Computed values

crystal; case; method; vacuum work function [eV]
SnNi2Te2; free-standing 2D crystal, two monolayers in the same orientation, tellurium above tellurium; LDA; 5.0
SnAsSe3; free-standing 2D crystal, two monolayers in the same orientation, selenium above selenium; r²SCAN; 5.2